Simulation summary

Q: What does r2SCAN with HSE06 band edges give for a B$_\text{C}$ center in C2 Cs2 Pt1 (P$\bar{3}$m1) (in the growth that favours it most) (remark: further charges may be stable)?
A: The formation energy with Fermi level at valence band top (charge 0) is 1.50 eV and the formation energy with Fermi level at valence band top (charge -1) is 2.52 eV.

Task: estimate the r2SCAN with HSE06 band edges result for an Al$_\text{Zn}$ center in As4 Be1 Ge2 Zn1 (I$\bar{4}$) (in the growth that favours it most).
Answer: formation energy with Fermi level at valence band top (charge +1) -0.20 eV and formation energy with Fermi level at valence band top (charge 0) 1.08 eV

Task: estimate the r2SCAN with HSE06 band edges result for a Sr$_\text{Ag}$ center in fischesserite Ag$_3$AuSe$_2$ (in the growth that favours it most).
Answer: formation energy with Fermi level at valence band top (charge +1) 0.57 eV and formation energy with Fermi level at valence band top (charge 0) 1.45 eV

Q: What does r2SCAN with HSE06 band edges give for a Ga$_\text{S}$ center in calcium thiogallate (Fddd) (site 32h at 0.0 0.34 0.5, in the growth that favours it most) (remark: further charges may be stable)?
A: The formation energy with Fermi level at valence band top (charge +3) is -1.66 eV, the formation energy with Fermi level at valence band top (charge +2) is -0.43 eV, the formation energy with Fermi level at valence band top (charge +1) is 0.84 eV, the formation energy with Fermi level at valence band top (charge 0) is 3.59 eV, the formation energy with Fermi level at valence band top (charge -1) is 5.93 eV and the formation energy with Fermi level at valence band top (charge -2) is 8.83 eV.